{"compound": "Mg2N4NbZr", "space_group": "P2/m, No. 10", "method": "DFT (r2SCAN)", "real dielectric function ε1(633 nm)": 4.6, "imaginary relative permittivity (2nk) at 633 nm": 0.38}